Calculated properties

bare TiN(100), reaction Mo(C6H6)2 → C12H11Mo* + H* (by C-H scission, on the surface's metal atoms), 1.16 nm² cell, gas at 10 Pa by transition-state theory on rev-vdW-DF2//r²SCAN+rVV10 (remark: this method missed its lab check on sticking probabilities) -> Arrhenius activation energy of the reaction from the adsorbed state (250 °C) 1.07 eV, log10 of the rate constant of the reaction from the adsorbed state in s⁻¹ (250 °C) 2.1